DFT results

formula  case  method  remark  ⁷¹Ga NMR quadrupolar coupling parameter C_Q [MHz]  electric field gradient asymmetry parameter
amorphous In-Ga-O with In:Ga = 2:1  Ga atom (bonded to 4 O; to 5 O without the defect; 2.10 Å from the defect) at an O vacancy holding one H (charge +1; as H on metal; the missing O was bonded to 3 In and 1 Ga; nearest metals In at 2.1 Å, Ga at 2.1 Å, In at 2.4 Å, In at 2.6 Å and In at 3.3 Å)  r²SCAN  such values missed their lab check; a learned potential made the glass  22.3  0.37
InGaZnO4 in a low-density amorphous state at 4.75 g/cm³  Ga atom (bonded to 4 O at 1.82 to 1.88 Å) (the higher in coupling of 2 such), sample 4, generated by quenching, no defect introduced  r²SCAN  such values missed their lab check; a learned potential made the glass; the sign means little, as η is near 1  16.1  0.94